{"compound": "ZnAl2S4", "space_group": "Fd-3m", "system": "Al vacancy, in the growth that favours it most", "method": "r2SCAN with HSE06 band edges", "remark": "further charges may be stable", "formation energy ΔEf with the Fermi level at the center of the bandgap [eV]": 2.79}
{"compound": "(011̄5) AgAlSe₂ surface", "space_group": "R3̄m, rhombohedral", "system": "terminated by a half-occupied layer of Ag over Se", "method": "r²SCAN", "specific surface energy [J m-2]": 0.35}
{"compound": "CsCl-type CsCl", "system": "neutral Cl vacancy, net charge 0, unpaired electrons: 1", "method": "CCSD(T) embedded in RPA+", "remark": "this method missed its lab check", "formation energy with the chemical potential set to half the energy of a free Cl₂ molecule [eV]": 5.07}
{"compound": "(010) CeRu₂B₂ surface", "space_group": "Fddd, orthorhombic", "system": "terminated by B over CeRu₂", "method": "r²SCAN", "work function [eV]": 3.89}
{"compound": "AgMgVO₄", "space_group": "Pnma, orthorhombic", "system": "neutral O vacancy, under oxygen-rich conditions, 8d position at fractional coordinates 0.11, 0.55, 0.68", "method": "r²SCAN", "formation energy of the unrelaxed defect [eV]": 5.03, "change in total magnetization [Bohr magnetons]": 0.0}
{"compound": "β-YF₃", "system": "O incorporated on the F sublattice, 4c (0.48, 0.25, 0.91)", "method": "r2SCAN with HSE06 band edges", "emission FWHM at 300 K for electron capture in charge state 0 [eV]": 0.79}
{"compound": "Ba₂Ru₇O₁₈", "space_group": "P1̄, triclinic", "method": "r²SCAN", "cell volume per atom [Å³/atom]": 12.1}
{"compound": "AgAlP₂S₆", "space_group": "Fdd2, orthorhombic", "system": "Se incorporated on the S sublattice, Wyckoff site 16b, x = 0.02, y = 0.24, z = 0.5, growth conditions minimizing the defect formation energy", "method": "r2SCAN with HSE06 band edges", "remark": "further charges may be stable", "formation energy ΔEf with the Fermi level at the center of the bandgap [eV]": 0.04}